DFT results

Zr (#194), shear plane (0001), shear direction [1-100], remaining stresses zero; DFT-r2SCAN; Zr–Zr distance for the most elongated Zr–Zr neighbor pair under 0% shear strain 3.186 angstrom; Zr–Zr distance for the most elongated Zr–Zr neighbor pair under 1.4% shear strain 3.207 angstrom; Zr–Zr distance for the most elongated Zr–Zr neighbor pair under 3.5% shear strain 3.241 angstrom; Zr–Zr distance for the most elongated Zr–Zr neighbor pair under 7% shear strain 3.300 angstrom; Zr–Zr distance for the most elongated Zr–Zr neighbor pair under 10.5% shear strain 3.376 angstrom; Zr–Zr distance for the most elongated Zr–Zr neighbor pair under 14% shear strain 3.460 angstrom